Simulation summary

formula  space group  case  functional  remark  result
RbTmS$_2$  R-3m, #166  (10-14) surface, S-terminated, with RbTm beneath  r2SCAN+rVV10  -  outer atoms move out from slab middle (S) 0.00 Å
Ge(SO$_3$)$_2$  P2$_1$/c, #14  substitutional Cl impurity at the O site, Wyck. 4e, frac. coords 0.3 0.72 0.59, defect's lowest-energy growth limit  r2SCAN with HSE06 band edges  -  formation energy with Fermi level at valence band top (charge +1) -0.03 eV; formation energy with Fermi level at valence band top (charge 0) 2.60 eV; formation energy with Fermi level at valence band top (charge -1) 6.68 eV
Nd4PdO7  P-1  (114) surface, ending in O over Nd4PdO5  r²SCAN  4f levels left out  filled surface states above valence top 0.46 eV; empty surface states below conduction bottom 0.17 eV; tensile surface stress averaged over directions 1.3 N/m
delafossite CuFeO2  R-3m  (01-12) surface, ending in O over CuFe, from the bulk band edges  HSE06  -  ionization potential 5.66 eV
beta-trisilicon tetranitride  P6$_3$/m, #176  B-C pair (B$_{\mathrm{Si}}$–C$_{\mathrm{N}}$)  PBE0  -  binding energy (positive if they attract) (B_Si(0) + C_N(+1) → B_Si–C_N(+1)) 1.23 eV; binding energy (positive if they attract) (B_Si(-1) + C_N(+1) → B_Si–C_N(0)) 0.86 eV; binding energy (positive if they attract) (B_Si(-1) + C_N(0) → B_Si–C_N(-1)) 0.31 eV; binding energy (positive if they attract) (B_Si(-1) + C_N(-1) → B_Si–C_N(-2)) -0.76 eV
ScCrN2  R-3m  (10-11) surface, ending in half a plane of Cr over N, from the bulk band edges  HSE06  -  electron affinity 2.26 eV
Rb$_3$PO$_4$ (rubidium orthophosphate)  Pnma, #62  (100) surface, O-terminated, with 2 Rb beneath, from the bulk band edges  r²SCAN  -  electron affinity 0.67 eV
CoSn$_{1.5}$Zr$_{0.5}$  I4/mcm, #140  random alloy  r²SCAN  -  formation energy -0.08 eV per atom
Ti$_6$O  P-31c, #163  (10-10) surface, Ti$_4$O-terminated, with 4 Ti beneath  r²SCAN  -  tensile surface stress averaged over directions 2.9 N/m
InGaZnO4  P2/m  vacancy of Ga next to interstitial H, an ordered alloy  PBE0  -  metastable transition level above valence band (-1/-2) 1.63 eV
C$_{10}$H$_8$CoN$_8$O$_2$  P-1, #2  (100) surface, N-terminated, with N and 2 C beneath, from the bulk band edges  r2SCAN+rVV10  -  electron affinity 4.84 eV
K3Cd2SbO6  C2/m  Li on Cd's site, in the growth that favours it most  r2SCAN with HSE06 band edges  further charges may be stable  formation energy with Fermi level at valence band top (charge +1) 1.62 eV; formation energy with Fermi level at valence band top (charge 0) 1.44 eV; formation energy with Fermi level at valence band top (charge -1) 2.43 eV
Cu$_3$POSe$_3$  Cm, #8  O vacancy, under the most favorable growth conditions for the defect  r2SCAN with HSE06 band edges  further charges may be stable  formation energy with Fermi level in mid gap 0.31 eV
InBi (indium monobismuthide)  P4/nmm, #129  Bi and In on each other's sites, charge: 0  r2SCAN+rVV10  -  energy to exchange two nearby atoms 0.76 eV
CaGeO$_3$ (calcium metagermanate)  I4$_1$/a, #88  self-trapped hole  r²SCAN  -  trapping energy 0.90 eV; level above valence band 2.15 eV; distortion energy 1.25 eV; hopping barrier 0.40 eV
Ir$_{0.5}$Rh$_{0.5}$Si  Pnma, #62  random alloy  r²SCAN  -  formation energy -0.80 eV per atom